compound  space group  system  theory  remark  result  lab value
AsLiSn  R-3m, #166  -  SOGGA  -  elastic constant C44 37.93 GPa; Poisson's ratio (Hill average) 0.243; longitudinal speed of sound in a polycrystal 4.051 km/s; transverse speed of sound in a polycrystal 2.360 km/s; elastic Debye temperature 280.9 K  -
Ti2CB  P-3m1  -  SevenNet-0 (machine-learned potential)  -  elastic constant C44 190.6 GPa; Poisson's ratio (Hill average) 0.282; longitudinal speed of sound in a polycrystal 9.371 km/s; transverse speed of sound in a polycrystal 5.165 km/s; elastic Debye temperature 773.6 K  -
AgTi2V  P42/mmc, #131  -  HISS  -  volume 15.7 Å³/atom  -
PbSeSnTe  Amm2, #38  -  r²SCAN+rVV10  doubtful: the gap is so narrow that the bands may be crossed or inverted  calculated smallest direct gap 0.608 eV  -
Mg2Rh  C2/m, #12  -  SevenNet-l3i5 (machine-learned potential)  -  volume 17.1 Å³/atom  -
ferroelectric LiNbO3  -  +1% biaxial strain in the (0001) plane  r²SCAN+rVV10  -  energy relative to the unstrained cell 1.520 meV/atom; mean in-plane stress, positive in tension 2.292 GPa  -
Al3Cu2Ti3  P3m1, #156  -  r2SCAN  -  volume 15.7 Å³/atom  -
B2 RuSi  -  -  r²SCAN-L  -  volume 12.6 Å³/atom  -
TiRhCu2  P4/mmm  -  HISS  -  lowest optical phonon at the zone centre (negative if imaginary) 160.0 cm⁻¹  -
Al2MoNi  Fm-3m, #225  +2% biaxial strain in the (001) plane  HSE06  doubtful  energy relative to the unstrained cell 8.688 meV/atom  -
AgH6IrKNa  F-43m, #216  -  r2SCAN  -  mean electronic relative permittivity 4.281; long-wavelength refractive index (mean over directions) 2.069; birefringence (extraordinary less ordinary index) 0.000  -
BaGaSb  P3m1, #156  -  LDA  doubtful: the gap is so narrow that the bands may be crossed or inverted  calculated smallest direct gap 0.695 eV  -
Lu  P63/mmc  +3% biaxial strain in the (11-20) plane, other dimensions held  PBEsol  -  lowest optical phonon at the zone centre (negative if imaginary) 67.66 cm⁻¹; electron-phonon coupling constant λ 0.566; electrons' mean free path at 300 K 2.500 nm  unstrained Lu (P63/mmc): electron–phonon coupling constant 0.31
Cu2MgTi  Fm-3m, #225  -  PET-OMAD-S (machine-learned potential)  -  volume 14.2 Å³/atom  -
Ir2CuZn  P4mm  -0.75% uniaxial strain along [100]  r²SCAN+rVV10  -  calculated band gap 0.00 eV  -
AlK3P2  Ibam, #72  +2.4% biaxial strain in the (001) plane  r2SCAN  without LO-TO splitting  highest zone-center phonon frequency 366 cm-1  -